NbWTe4 (space group Cm) by LDA => electronic density of states near the Fermi level (within about 0.2 eV) 0.530 states/eV per atom
PtCuAl₄(100) surface (space group I422), thickness t = 6.1 Å by PBE => electronic density of states near the Fermi level (within about 0.2 eV) 0.451 states/eV per atom